Simulation summary

With hybrid DFT (HSE06), we obtain for C_O near the a-SiO2/a-InGaZnO4 interface (distance from interface 2 into the amorphous InGaZnO4: 2.5 Å) (remark: one site in one model; one charge is only metastable; includes a wider rearrangement of the stack; its depth differs with its charge; this method missed its lab check) an ε(+2/+1) − E_VBM, a-InGaZnO4 of 3.78 eV.